compound; case; functional; remark; IR band intensity per simulation cell (electric field along the surface normal) [km/mol]
α-cristobalite SiO2(101) with 4.9 single silanols per nm²; "band of the skeletal bend at N bonded to two C and Hf (mixed with the skeletal bend at Hf bonded to N and four O; one mode per cell) at the reacting site before the step O-Hf(NEtMe)(OH)2* + H2O → O-Hf(OH)3* + HNEtMe (earlier: Hf(NEtMe)4 binds at O-H and loses NEtMe as HNEtMe, then H2O replaces the grafted group's NEtMe with OH, releasing HNEtMe (twice)), 1.6 nm² cell"; DFT (PBEsol); not checked against measurements; 21
clean Si(001)-2×1; band of the wag of AsH2 bonded to Si (one mode per cell) at the reacting site after the step AsH3(g) → AsH2* + H* (at the two atoms of one dimer (bare Si and bare Sn)), 2.4 nm² cell; rev-vdW-DF2; "not checked against measurements; the product may have lower forms"; 4.8
(0001)-oriented β-Si3N4 with 6.0 NH2 and 6.0 NH surface species per nm²; band of the Si-N stretch of NH bonded to Hf and Si (one mode per cell) at the reacting site after the step N-H* + Hf(MeCp)2Me(OMe) → N-Hf(MeCp)2(OMe)* + CH4, 1.5 nm² supercell; r2SCAN+rVV10; "not checked against measurements; the product may have lower forms"; 160